DFT results

formula, case, method, remark, "standard deviation of the whole ESR pattern from In, Ga and H hyperfine splittings [mT]", "standard deviation of the whole ESR pattern from In, Ga and H hyperfine splittings (without the nucleus that adds most) [mT]", participation ratio of the spin (as a share of a cell of about 170 atoms)
amorphous InGaZnO4 of low density (5.24 g/cm³), "O vacancy (charge +1; the missing O was bonded to 2 In and 2 Zn; nearest metals In at 1.8 Å, In at 2.1 Å, Zn at 2.2 Å, Zn at 2.3 Å and Ga at 3.4 Å)", r²SCAN, not checked against measurements; a learned potential made the glass; this form is never the stable one in HSE06, 333.2, 18.9, 0.045